DFT results

formula & case & method & remark & result \\
\hline
4-layer WSe$_2$ with AbA BcB CbC AcA stacking & sites lettered from the bottom, anions in capitals & HSE06 on r²SCAN+rVV10 geometries & not checked against measurements & average electrostatic potential at the atoms of layer 2 relative to those of layer 1 (layers numbered from the bottom) -36.7 mV; average electrostatic potential at the atoms of layer 3 relative to those of layer 2 (layers numbered from the bottom) 0.0 mV; average electrostatic potential at the atoms of layer 4 relative to those of layer 3 (layers numbered from the bottom) 36.7 mV \\
5-layer stack of WS2 in AbA BaB CbC BaB AbA stacking & sites lettered from the bottom, anions in capitals & rev-vdW-DF2 with spin-orbit coupling & not checked against measurements & average electrostatic potential at the atoms of layer 2 relative to those of layer 1 (layers numbered from the bottom) 9.0 mV; average electrostatic potential at the atoms of layer 3 relative to those of layer 2 (layers numbered from the bottom) 60.5 mV; average electrostatic potential at the atoms of layer 4 relative to those of layer 3 (layers numbered from the bottom) -60.5 mV; average electrostatic potential at the atoms of layer 5 relative to those of layer 4 (layers numbered from the bottom) -9.0 mV \\
a 5-layer stack of H-MoTe2 in AbA BcB CaC AbA BcB stacking & sites lettered from the bottom, anions in capitals & rev-vdW-DF2 with spin-orbit coupling & not checked against measurements & average electrostatic potential at the atoms of layer 2 relative to those of layer 1 (layers numbered from the bottom) -49.5 mV; average electrostatic potential at the atoms of layer 3 relative to those of layer 2 (layers numbered from the bottom) -59.5 mV; average electrostatic potential at the atoms of layer 4 relative to those of layer 3 (layers numbered from the bottom) -59.5 mV; average electrostatic potential at the atoms of layer 5 relative to those of layer 4 (layers numbered from the bottom) -65.6 mV \\
a 4-layer stack of MoS2 in AbA BcB CaC AbA stacking & sites lettered from the bottom, anions in capitals & optB86b-vdW & not checked against measurements & average electrostatic potential at the atoms of layer 2 relative to those of layer 1 (layers numbered from the bottom) -50.3 mV; average electrostatic potential at the atoms of layer 3 relative to those of layer 2 (layers numbered from the bottom) -59.4 mV; average electrostatic potential at the atoms of layer 4 relative to those of layer 3 (layers numbered from the bottom) -66.6 mV \\
3-layer stack of MoSi2N4 in AbBcBbA CaAbAaC AcCbCcA stacking & sites lettered from the bottom, anions in capitals & optB86b-vdW & not checked against measurements & average electrostatic potential at the atoms of layer 2 relative to those of layer 1 (layers numbered from the bottom) -128.8 mV; average electrostatic potential at the atoms of layer 3 relative to those of layer 2 (layers numbered from the bottom) -3.8 mV \\
few-layer MoSe$_2$ (N = 3) in the AbA CaC AbA configuration & sites lettered from the bottom, anions in capitals & LDA & not checked against measurements & average electrostatic potential at the atoms of layer 2 relative to those of layer 1 (layers numbered from the bottom) 78.3 mV; average electrostatic potential at the atoms of layer 3 relative to those of layer 2 (layers numbered from the bottom) -78.3 mV \\
5-layer stack of BN in Ab Ca Bc Ca Ab stacking & sites lettered from the bottom, anions in capitals & optB86b-vdW & not checked against measurements & average electrostatic potential at the atoms of layer 2 relative to those of layer 1 (layers numbered from the bottom) -117.9 mV; average electrostatic potential at the atoms of layer 3 relative to those of layer 2 (layers numbered from the bottom) -139.4 mV; average electrostatic potential at the atoms of layer 4 relative to those of layer 3 (layers numbered from the bottom) 139.4 mV; average electrostatic potential at the atoms of layer 5 relative to those of layer 4 (layers numbered from the bottom) 117.9 mV \\
stack of α-In2Se3-type In2S3 (fourfold side up), α-In2Se3-type In2S3 (fourfold side down) and α-In2Se3-type In2S3 (fourfold side down) (bottom to top) in AcBbA BcCaB CaAbC stacking & sites lettered from the bottom, anions in capitals & HSE06 on r²SCAN+rVV10 geometries & not checked against measurements & average electrostatic potential at the atoms of layer 2 relative to those of layer 1 (layers numbered from the bottom) 16.4 mV; average electrostatic potential at the atoms of layer 3 relative to those of layer 2 (layers numbered from the bottom) -1700.4 mV \\
a 3-layer stack of α-In2Se3 (fourfold side down) in AbBcA BcCaB CaAbC stacking & sites lettered from the bottom, anions in capitals & optB86b-vdW & not checked against measurements; rough, as the gap is nearly or fully closed & average electrostatic potential at the atoms of layer 2 relative to those of layer 1 (layers numbered from the bottom) -661.1 mV; average electrostatic potential at the atoms of layer 3 relative to those of layer 2 (layers numbered from the bottom) -625.3 mV \\
3-layer stack of GaSe in AbbA CaaC AbbA stacking & sites lettered from the bottom, anions in capitals & optB86b-vdW & not checked against measurements & average electrostatic potential at the atoms of layer 2 relative to those of layer 1 (layers numbered from the bottom) 34.3 mV; average electrostatic potential at the atoms of layer 3 relative to those of layer 2 (layers numbered from the bottom) -34.3 mV \\